β-InSe, cobalt substitutional on selenium, doped with 25% cobalt / rev-vdW-DF2 (remark: doubtful) / net spin magnetisation per cell: 0.178 μB / largest atomic spin magnetic moment: 0.209 μB
NbRu2NiAl2 in Amm2, gallium substitutional on aluminum (next to 4 Al, 2 Nb, 4 Ni and 4 Ru), doped with 25% gallium / r²SCAN / lattice parameter a: 3.134 Å / b lattice parameter: 4.199 Å / c lattice constant: 12.57 Å / avg. dopant–NN distance (14 neighbors): 2.779 Å / volume change per atom: 0.182 %
Ge6Si3C in Cm, bismuth substitutional on germanium (site 3 of 6), on 1 of 18 sublattice sites / r2SCAN+SOC / DOS within ~0.4 eV of E_F: 0.171 states/eV per atom
Y2MnGa3 in P63/mmc / optB88-vdW (remark: doubtful: it includes the strain energy of another functional's geometry) / ΔE_f: -0.5 eV per atom
AgBC4N4 in P-43m, yttrium substitutional on silver, on 1 of 4 sublattice sites / BEEF-vdW / net spin magnetisation per cell: 1.999 μB / largest atomic spin magnetic moment: 0.562 μB
CdSiP2 in I-42d, iron substitutional on cadmium, on 1 of 10 sublattice sites / r2SCAN+SOC / net spin magnetisation per cell: 3.998 μB / largest atomic spin magnetic moment: 3.337 μB / magnitude of the largest atomic orbital magnetic moment: 0.020 μB
VIrGa, (10-10) slab, roughly 12 angstroms thick, using the ordered phase's crystallographic axes, outermost gallium atoms replaced by silicon / PBEsol+DMFT / max. long-lived d moment (PM state): 1.646 μB / maximum instantaneous local moment of a d shell: 2.429 μB
TiIrSi in Pnma, tin substitutional on iridium, on 1 of 8 sublattice sites / PET-OMat-S (machine-learned potential) / substitution energy: 3.2 eV
Cd4SeS3 in Amm2 / r²SCAN / G_H: 16.55 GPa / E_VRH: 45.38 GPa / Poisson's ratio (Voigt–Reuss–Hill average): 0.371 / longitudinal acoustic velocity (polycrystalline average): 4.042 km/s / speed of sound (shear waves, polycrystal): 1.832 km/s / elastic Debye temperature θ_D: 206.8 K
Ti2NbCo, (110) slab, roughly 8 angstroms thick, using the ordered phase's crystallographic axes, outermost cobalt atoms replaced by nickel / BEEF-vdW / DOS within ~0.2 eV of E_F: 1.330 states/eV per atom
ScIn2N3 in Immm / r2SCAN+rVV10+SOC / mean atomic volume: 12 A^3/atom
In2Ga3Al2N7 in Cm, neutral nitrogen vacancy (next to 3 Ga and 1 In), 42-site supercell / HSE / calculated largest spacing between adjacent energy levels near the Fermi level: 2.712 eV / calculated HOMO-LUMO gap: 0.000 eV
Y2ScN3 in P-3m1 / HSE / mean atomic volume: 13 A^3/atom
Sc6Si2C in Fm-3m, (111) surface, 10.0 Å film / HSE / DOS within ~0.2 eV of E_F: 0.675 states/eV per atom
CoCu2Al8 in C2/m / MS-B86bl / DOS within ~0.4 eV of E_F: 0.311 states/eV per atom
In5Ga2As3Sb4 in Cm, neutral arsenic vacancy (next to 4 In), 42-site supercell / r²SCAN / calculated HOMO-LUMO gap: 0.000 eV
HfZr2Zn3(110) slab in P4/mmm, film thickness 7.0 Å / SOGGA / calculated band gap E_g: 0.0 eV
CsCl-type MnPd, bismuth substitutional on manganese, on 1 of 16 sublattice sites / GGA-PBEsol / DOS within ~0.4 eV of E_F: 0.617 states/eV per atom / electron spin polarization in an energy window around E_F: 0.09 % / net spin magnetisation per cell: 3.578 μB / largest atomic spin magnetic moment: 3.908 μB
RaB2PbO6 in R-3, neutral copper interstitial, 30-site supercell / r²SCAN / largest displacement of a host atom: 0.898 Å
MgCd4Se5(010) slab in Cm, film thickness 6.4 Å / r2SCAN+D4 / E_vac − E_VBM: 6.0 eV
Sr3IrO6 in P21/c / MS1 (remark: not the ground state) / largest atomic spin magnetic moment: 1.615 μB
Mn3Ga in P63/mmc / PBEsol+DMFT (remark: not the ground state) / calculated band gap E_g: 0.0 eV [experiment: Mn3Ga (tetragonal DO22, I4/mmm): band gap 0 eV (a metal, no gap)]
InGa2As2Sb in Imm2, (100) surface, 8.4 Å film / HSE / E_vac − E_VBM: 5.1 eV
SiGeO4 in Cmmm, (010) surface, 9.2 Å film / rigid-ion Morse (force field) / surface energy σ: 2.0 J m⁻²